{"compound": "amorphous InGaZnO4 of low density (5.53 g/cm³)", "system": "O atom (bonded to 1 In, 1 Ga and 2 Zn; 2.80 Å from the defect) at an O vacancy holding one H (charge +1; as H on metal; the missing O was bonded to 1 Ga and 3 Zn; nearest metals Ga at 1.9 Å, Zn at 2.1 Å, Zn at 2.7 Å, Zn at 3.3 Å and Zn at 3.4 Å)", "method": "HSE06 on r2SCAN geometries", "remark": "such values missed their lab check; a learned potential made the glass", "¹⁷O C_Q [MHz]": 1.60}